Relaxed structures from a DFT study of SiH3Cl adsorbed on Si-terminated PtSi(011) (axes b < a < c) precovered with 5.1 F per nm²

They can include metastable forms and reference structures, such as a clean host or a free molecule. Learned potentials proposed many of the starting structures, and made any amorphous part.

A slab (ClF8H3Pt48Si49), relaxed in rev-vdW-DF2 with the first 48 atoms held:
109
Lattice="13.2958 0 0 -5.9615 11.8844 0 0 0 25" pbc="T T F"
Si 6.135 1.099 6
Si 12.101 1.52 6
Si 1.321 4.07 6
Si 7.286 4.491 6
Si -3.494 7.041 6
Si 2.472 7.462 6
Si 4.988 10.012 6
Si -2.342 10.433 6
Pt 3.877 0.831 6.859
Pt 8.06 2.352 6.859
Pt -0.938 3.802 6.859
Pt 3.245 5.323 6.859
Pt 7.544 6.773 6.859
Pt -1.569 8.294 6.859
Pt 2.729 9.744 6.859
Pt 6.912 11.265 6.859
Pt 10.164 0.376 7.21
Pt 1.167 1.826 7.21
Pt 5.35 3.347 7.21
Pt 9.648 4.797 7.21
Pt 0.535 6.318 7.21
Pt 4.834 7.768 7.21
Pt -4.279 9.289 7.21
Pt 0.019 10.739 7.21
Si 7.906 0.108 8.069
Si 10.422 2.658 8.069
Si 3.091 3.079 8.069
Si 5.607 5.629 8.069
Si -1.723 6.051 8.069
Si 0.793 8.601 8.069
Si 6.758 9.022 8.069
Si -4.021 11.572 8.069
Si 4.608 0.151 9.099
Si 7.124 2.701 9.099
Si -0.206 3.122 9.099
Si 2.31 5.672 9.099
Si 8.275 6.093 9.099
Si -2.505 8.643 9.099
Si 3.461 9.065 9.099
Si 5.977 11.615 9.099
Pt 0.567 0.984 9.958
Pt 4.866 2.433 9.958
Pt 9.049 3.955 9.958
Pt 0.051 5.405 9.958
Pt 4.234 6.926 9.958
Pt 8.533 8.376 9.958
Pt -0.58 9.897 9.958
Pt 3.719 11.347 9.958
Pt 6.938 0.469 10.268
Pt 11.176 1.954 10.267
Pt 2.126 3.438 10.272
Pt 6.363 4.925 10.271
Pt -2.692 6.411 10.268
Pt 1.542 7.897 10.272
Pt 5.792 9.379 10.266
Pt -3.264 10.867 10.271
Si 2.853 1.294 11.08
Si 8.933 1.645 11.076
Si -1.962 4.267 11.073
Si 4.121 4.615 11.08
Si 6.524 7.234 11.081
Si -0.702 7.589 11.092
Si 1.703 10.209 11.074
Si 7.79 10.555 11.074
Si -0.448 1.207 12.285
Si 5.521 1.623 12.29
Si 8.027 4.18 12.291
Si 0.713 4.589 12.286
Si 3.21 7.141 12.285
Si 9.197 7.561 12.297
Si -1.603 10.12 12.298
Si 4.372 10.535 12.282
Pt 10.497 0.956 13.066
Pt 1.541 2.383 13.076
Pt 5.685 3.929 13.076
Pt 10.026 5.351 13.068
Pt 0.87 6.897 13.076
Pt 5.2 8.326 13.055
Pt -3.952 9.869 13.078
Pt 0.394 11.3 13.064
Pt 3.569 0.417 13.172
Pt 7.828 1.893 13.167
Pt -1.242 3.381 13.157
Pt 3.017 4.861 13.172
Pt 7.241 6.364 13.179
Pt -1.791 7.838 13.198
Pt 2.426 9.327 13.16
Pt 6.674 10.81 13.155
Si 1.3 0.144 14.106
Si 3.789 2.713 14.11
Si 9.788 3.11 14.096
Si -1.014 5.668 14.101
Si 4.97 6.089 14.105
Si 7.432 8.669 14.097
Si 0.174 9.066 14.107
Si 2.641 11.627 14.1
F 1.032 0.276 15.682
F 4.026 2.544 15.687
F 9.547 3.232 15.68
F -0.766 5.448 15.671
F 4.724 6.231 15.684
F 7.557 8.555 15.694
F -0.027 9.232 15.688
F 2.874 11.457 15.677
H 8.6 5.932 16.069
Cl -2.723 7.982 16.648
Si 9.304 6.456 17.274
H 10.145 5.399 17.889
H 8.34 7.031 18.245

A slab (ClF8H3Pt48Si49), relaxed in rev-vdW-DF2 with the first 48 atoms held:
109
Lattice="13.2958 0 0 -5.9615 11.8844 0 0 0 25" pbc="T T F"
Si 6.135 1.099 6
Si 12.101 1.52 6
Si 1.321 4.07 6
Si 7.286 4.491 6
Si -3.494 7.041 6
Si 2.472 7.462 6
Si 4.988 10.012 6
Si -2.342 10.433 6
Pt 3.877 0.831 6.859
Pt 8.06 2.352 6.859
Pt -0.938 3.802 6.859
Pt 3.245 5.323 6.859
Pt 7.544 6.773 6.859
Pt -1.569 8.294 6.859
Pt 2.729 9.744 6.859
Pt 6.912 11.265 6.859
Pt 10.164 0.376 7.21
Pt 1.167 1.826 7.21
Pt 5.35 3.347 7.21
Pt 9.648 4.797 7.21
Pt 0.535 6.318 7.21
Pt 4.834 7.768 7.21
Pt -4.279 9.289 7.21
Pt 0.019 10.739 7.21
Si 7.906 0.108 8.069
Si 10.422 2.658 8.069
Si 3.091 3.079 8.069
Si 5.607 5.629 8.069
Si -1.723 6.051 8.069
Si 0.793 8.601 8.069
Si 6.758 9.022 8.069
Si -4.021 11.572 8.069
Si 4.608 0.151 9.099
Si 7.124 2.701 9.099
Si -0.206 3.122 9.099
Si 2.31 5.672 9.099
Si 8.275 6.093 9.099
Si -2.505 8.643 9.099
Si 3.461 9.065 9.099
Si 5.977 11.615 9.099
Pt 0.567 0.984 9.958
Pt 4.866 2.433 9.958
Pt 9.049 3.955 9.958
Pt 0.051 5.405 9.958
Pt 4.234 6.926 9.958
Pt 8.533 8.376 9.958
Pt -0.58 9.897 9.958
Pt 3.719 11.347 9.958
Pt 6.937 0.467 10.269
Pt 11.171 1.955 10.273
Pt 2.125 3.436 10.268
Pt 6.365 4.926 10.267
Pt -2.691 6.41 10.27
Pt 1.549 7.898 10.268
Pt 5.793 9.381 10.272
Pt -3.266 10.868 10.272
Si 2.856 1.292 11.083
Si 8.926 1.646 11.095
Si -1.963 4.266 11.075
Si 4.121 4.615 11.071
Si 6.52 7.237 11.078
Si -0.695 7.588 11.073
Si 1.704 10.209 11.078
Si 7.789 10.558 11.08
Si -0.452 1.2 12.287
Si 5.532 1.614 12.294
Si 8.031 4.178 12.293
Si 0.708 4.59 12.283
Si 3.219 7.149 12.286
Si 9.19 7.565 12.29
Si -1.6 10.12 12.293
Si 4.382 10.532 12.286
Pt 10.5 0.956 13.075
Pt 1.537 2.382 13.066
Pt 5.682 3.929 13.058
Pt 10.024 5.355 13.07
Pt 0.872 6.896 13.062
Pt 5.208 8.324 13.077
Pt -3.943 9.871 13.077
Pt 0.396 11.289 13.076
Pt 3.575 0.42 13.179
Pt 7.837 1.897 13.205
Pt -1.238 3.385 13.162
Pt 3.011 4.866 13.158
Pt 7.239 6.359 13.169
Pt -1.799 7.832 13.162
Pt 2.428 9.326 13.166
Pt 6.685 10.803 13.172
Si 1.306 0.145 14.11
Si 3.781 2.723 14.091
Si 9.807 3.124 14.109
Si -1.022 5.685 14.1
Si 4.972 6.083 14.102
Si 7.457 8.655 14.11
Si 0.161 9.044 14.103
Si 2.654 11.61 14.098
F 1.044 0.285 15.685
H 7.052 2.193 15.71
F 3.989 2.615 15.679
F 9.588 3.274 15.694
F -0.788 5.515 15.677
F 4.717 6.203 15.681
F 7.693 8.483 15.686
F -0.092 9.118 15.682
F 2.892 11.455 15.679
Cl 5.596 0.105 17.054
Si 6.751 1.817 17.134
H 5.986 2.904 17.795
H 8.012 1.507 17.852

A slab (ClF8H3Pt48Si49), relaxed in rev-vdW-DF2 with the first 48 atoms held:
109
Lattice="13.2958 0 0 -5.9615 11.8844 0 0 0 25" pbc="T T F"
Si 6.135 1.099 6
Si 12.101 1.52 6
Si 1.321 4.07 6
Si 7.286 4.491 6
Si -3.494 7.041 6
Si 2.472 7.462 6
Si 4.988 10.012 6
Si -2.342 10.433 6
Pt 3.877 0.831 6.859
Pt 8.06 2.352 6.859
Pt -0.938 3.802 6.859
Pt 3.245 5.323 6.859
Pt 7.544 6.773 6.859
Pt -1.569 8.294 6.859
Pt 2.729 9.744 6.859
Pt 6.912 11.265 6.859
Pt 10.164 0.376 7.21
Pt 1.167 1.826 7.21
Pt 5.35 3.347 7.21
Pt 9.648 4.797 7.21
Pt 0.535 6.318 7.21
Pt 4.834 7.768 7.21
Pt -4.279 9.289 7.21
Pt 0.019 10.739 7.21
Si 7.906 0.108 8.069
Si 10.422 2.658 8.069
Si 3.091 3.079 8.069
Si 5.607 5.629 8.069
Si -1.723 6.051 8.069
Si 0.793 8.601 8.069
Si 6.758 9.022 8.069
Si -4.021 11.572 8.069
Si 4.608 0.151 9.099
Si 7.124 2.701 9.099
Si -0.206 3.122 9.099
Si 2.31 5.672 9.099
Si 8.275 6.093 9.099
Si -2.505 8.643 9.099
Si 3.461 9.065 9.099
Si 5.977 11.615 9.099
Pt 0.567 0.984 9.958
Pt 4.866 2.433 9.958
Pt 9.049 3.955 9.958
Pt 0.051 5.405 9.958
Pt 4.234 6.926 9.958
Pt 8.533 8.376 9.958
Pt -0.58 9.897 9.958
Pt 3.719 11.347 9.958
Pt 6.939 0.467 10.27
Pt 11.178 1.955 10.267
Pt 2.125 3.44 10.268
Pt 6.362 4.925 10.268
Pt -2.689 6.41 10.272
Pt 1.548 7.896 10.27
Pt 5.791 9.381 10.266
Pt -3.271 10.868 10.273
Si 2.852 1.295 11.076
Si 8.935 1.645 11.075
Si -1.962 4.266 11.079
Si 4.121 4.615 11.078
Si 6.522 7.237 11.072
Si -0.693 7.586 11.08
Si 1.706 10.207 11.078
Si 7.78 10.56 11.093
Si -0.448 1.208 12.294
Si 5.526 1.621 12.287
Si 8.033 4.173 12.289
Si 0.71 4.593 12.29
Si 3.214 7.147 12.289
Si 9.197 7.559 12.286
Si -1.599 10.115 12.288
Si 4.383 10.529 12.288
Pt 10.5 0.958 13.059
Pt 1.547 2.387 13.065
Pt 5.685 3.926 13.071
Pt 10.022 5.351 13.076
Pt 0.871 6.899 13.074
Pt 5.212 8.323 13.058
Pt -3.944 9.868 13.077
Pt 0.391 11.296 13.071
Pt 3.577 0.414 13.163
Pt 7.829 1.891 13.167
Pt -1.242 3.387 13.168
Pt 3.018 4.864 13.169
Pt 7.241 6.352 13.16
Pt -1.797 7.832 13.172
Pt 2.425 9.327 13.168
Pt 6.69 10.81 13.201
Si 1.324 0.154 14.107
Si 3.792 2.713 14.104
Si 9.788 3.111 14.106
Si -1.025 5.683 14.109
Si 4.974 6.087 14.101
Si 7.465 8.637 14.094
Si 0.159 9.058 14.108
Si 2.642 11.626 14.087
F 1.091 0.322 15.684
F 4.023 2.542 15.681
F 9.538 3.231 15.686
F -0.787 5.511 15.685
F 4.722 6.234 15.678
F 7.678 8.459 15.673
F -0.091 9.193 15.685
F 2.887 11.459 15.669
H 5.907 10.941 15.782
Si 5.482 10.871 17.223
H 4.522 9.748 17.387
H 10.864 0.292 17.629
Cl 7.151 10.496 18.372

A slab (ClF8H3Pt48Si49), relaxed in rev-vdW-DF2 with the first 48 atoms held:
109
Lattice="13.2958 0 0 -5.9615 11.8844 0 0 0 25" pbc="T T F"
Si 6.135 1.099 6
Si 12.101 1.52 6
Si 1.321 4.07 6
Si 7.286 4.491 6
Si -3.494 7.041 6
Si 2.472 7.462 6
Si 4.988 10.012 6
Si -2.342 10.433 6
Pt 3.877 0.831 6.859
Pt 8.06 2.352 6.859
Pt -0.938 3.802 6.859
Pt 3.245 5.323 6.859
Pt 7.544 6.773 6.859
Pt -1.569 8.294 6.859
Pt 2.729 9.744 6.859
Pt 6.912 11.265 6.859
Pt 10.164 0.376 7.21
Pt 1.167 1.826 7.21
Pt 5.35 3.347 7.21
Pt 9.648 4.797 7.21
Pt 0.535 6.318 7.21
Pt 4.834 7.768 7.21
Pt -4.279 9.289 7.21
Pt 0.019 10.739 7.21
Si 7.906 0.108 8.069
Si 10.422 2.658 8.069
Si 3.091 3.079 8.069
Si 5.607 5.629 8.069
Si -1.723 6.051 8.069
Si 0.793 8.601 8.069
Si 6.758 9.022 8.069
Si -4.021 11.572 8.069
Si 4.608 0.151 9.099
Si 7.124 2.701 9.099
Si -0.206 3.122 9.099
Si 2.31 5.672 9.099
Si 8.275 6.093 9.099
Si -2.505 8.643 9.099
Si 3.461 9.065 9.099
Si 5.977 11.615 9.099
Pt 0.567 0.984 9.958
Pt 4.866 2.433 9.958
Pt 9.049 3.955 9.958
Pt 0.051 5.405 9.958
Pt 4.234 6.926 9.958
Pt 8.533 8.376 9.958
Pt -0.58 9.897 9.958
Pt 3.719 11.347 9.958
Pt 6.939 0.465 10.265
Pt 11.179 1.954 10.27
Pt 2.123 3.441 10.269
Pt 6.361 4.925 10.268
Pt -2.689 6.409 10.272
Pt 1.549 7.897 10.272
Pt 5.79 9.382 10.269
Pt -3.273 10.868 10.27
Si 2.851 1.296 11.072
Si 8.936 1.642 11.072
Si -1.961 4.265 11.078
Si 4.119 4.616 11.078
Si 6.519 7.238 11.073
Si -0.692 7.586 11.079
Si 1.709 10.206 11.08
Si 7.778 10.56 11.094
Si -0.453 1.205 12.299
Si 5.521 1.623 12.283
Si 8.03 4.176 12.284
Si 0.708 4.592 12.291
Si 3.215 7.151 12.292
Si 9.195 7.558 12.284
Si -1.6 10.111 12.284
Si 4.384 10.529 12.298
Pt 10.492 0.954 13.069
Pt 1.543 2.386 13.066
Pt 5.681 3.928 13.07
Pt 10.021 5.353 13.073
Pt 0.871 6.898 13.078
Pt 5.214 8.324 13.069
Pt -3.941 9.867 13.069
Pt 0.388 11.296 13.058
Pt 3.577 0.412 13.156
Pt 7.821 1.893 13.155
Pt -1.246 3.386 13.171
Pt 3.015 4.865 13.17
Pt 7.239 6.35 13.157
Pt -1.797 7.829 13.171
Pt 2.425 9.332 13.176
Pt 6.694 10.81 13.205
Si 1.33 0.149 14.104
Si 3.789 2.712 14.1
Si 9.776 3.116 14.096
Si -1.026 5.682 14.109
Si 4.973 6.086 14.103
Si 7.473 8.635 14.099
Si 0.157 9.059 14.105
Si 2.625 11.632 14.099
F 1.154 0.311 15.693
F 4.019 2.538 15.678
F 9.509 3.246 15.675
F -0.793 5.503 15.686
F 4.725 6.221 15.681
F 7.743 8.415 15.664
F -0.104 9.203 15.681
F 2.775 11.52 15.691
H 11.981 1.726 16.228
Cl 5.731 10.749 16.637
Si 11.724 0.812 17.375
H 10.394 1.082 17.977
H 12.812 0.899 18.38
